RuC3O3Br2 (C2/m)
functional: r2SCAN+rVV10
average Bader volume per Ru atom: 13.5 Å³
average Bader volume per C atom: 9.5 Å³
average Bader volume per O atom: 18.6 Å³
average Bader volume per Br atom: 35.7 Å³